RPBE ΔSCF on r2SCAN+rVV10 geometries predicts that a surface Co atom (bonded to 9 Co, and to Ga of the adsorbate; 0.2 Å above the adsorbate-free surface's top heavy atom; one of 3 alike) beside intact adsorbed GaEt3 on Co(0001) (clean surface) (surface concentration Γ = 1.19 nm⁻²) (remark: its lab check passed, but had no case like this; its calibration, in a metal, may not carry over; at best metastable, as a reacted form is lower; about the mean of a spin-split line) has a core-level Co 2p3/2 binding energy (from the Fermi level, calibrated to one measured line) of 778.13 eV.